clinoenstatite-type MgGeO₃, +3.6% uniaxial strain along [001], other dimensions held by PBEsol → average nearest-neighbor distance 1.817 Å, longest Ge bond length in the first coordination shell 1.836 Å
ordered Ge₀.₅Si₀.₅O₂ (C2, No. 5), -2% biaxial strain in the (001) plane by PBEsol → average volume per atom 15.1 Å^3/atom